reaction Rh(C2H4)2(acac)* → Rh(C2H4)2* + acac* on Rh(111) precovered with 5.1 C2H5 per nm², 1.57 nm² cell, acac: acetylacetonate
functional: harmonic transition-state theory on rev-vdW-DF2
remark: this method missed its lab check on clean surfaces' barriers; DFT didn't follow the whole path; may be too fast, as any rise to the separated fragments isn't counted
log10 of the forward rate constant in s⁻¹ (200 °C): -14.8
log10 of the forward rate constant in s⁻¹ (300 °C): -9.9
log10 of the forward rate constant in s⁻¹ (400 °C): -6.5
log10 of the reaction probability per collision from the gas (300 °C, if the layer doesn't block it): -22.1